According to DFT-PBE, NbW3 (P4/mmm) has a DOS near EF (about ±0.4 eV) of 0.412 states/eV per atom. At the DFT-PBEsol level, ZnAuTi2Hf2 (Cm) shows a DOS near EF (about ±0.4 eV) of 0.711 states/eV per atom and a mixing energy relative to Hf4AuZn and Ti4AuZn in the C2/m structure of 10.03 meV atom⁻¹.